DFT results

## SrSiO<sub>3</sub> (Pm-3m, No. 221), Rh-on-Si substitution, 1 in 8
LMBJ results
total spin magnetic moment of the cell: 1 μ_B
largest on-site spin moment: 0.442 μ_B

## Zn3SeTe2 (P63mc)
DFT (PBEsol) results
average volume per atom: 26 A^3/atom

## HfZr2TiS2O6 (C2)
DFT (r2SCAN) results
E<sub>form</sub>: -2.9 eV/atom

## Sr<sub>2</sub>BN<sub>2</sub>F (Pnma, No. 62), S-on-N substitution (6-fold site), 1 in 16
r2SCANh results
calculated largest gap near E<sub>F</sub>: 1.824 eV
calculated ε(lowest unoccupied) − ε(highest occupied): 1.824 eV
total spin magnetic moment of the cell: 1 μ_B
largest on-site spin moment: 0.195 μ_B